DFT results

Compound, Case, Functional, Remark, Initial-state Zn 1s binding energy relative to the average for zinc in the defect-free film [eV], "Initial-state contribution to the Zn 1s binding energy shift, referenced to the same atom with no defect present [eV]"
amorphous In-Ga-Zn oxide (In:Ga:Zn = 2:1:1), "Zn atom (bonded to 5 O; 3.24 Å from the defect) at an O vacancy (charge +2; the missing O was bonded to 2 In and 2 Ga; nearest metals In at 2.2 Å, In at 2.5 Å, Ga at 2.5 Å, Ga at 2.6 Å and In at 3.0 Å)", DFT-r2SCAN, "not checked against measurements; a learned potential made the glass; includes a lasting rearrangement of the glass; without the cell's charged background, about 0.2 eV higher per unit of positive charge; with the core hole its sign may differ", -0.30, 0.00